At the TASK level, Zn substituting for Hf near the a-HfO2/a-InGaZn4O7 interface (at a depth of 2.5 Å in amorphous HfO2 from interface 1, 7-fold coordinated by O) (remark: one site in one model; shallow levels aren't counted) shows a q(EF = E_VBM), a-InGaZn4O7 of 2 e and a q(EF = E_CBM), a-InGaZn4O7 of -2 e.
At the HISS level, interstitial C near the interface of amorphous Al2O3 on amorphous InGaZn4O7 (1.8 Å into the amorphous InGaZn4O7 from interface 1, bonded to 3 O at charge +4, bonded to 1 O + 2 Zn at charge 0) (remark: one site in one model; shallow levels aren't counted; its depth differs with its charge) shows a q(EF = E_VBM), a-InGaZn4O7 of 4 e and a q(EF = E_CBM), a-InGaZn4O7 of 2 e.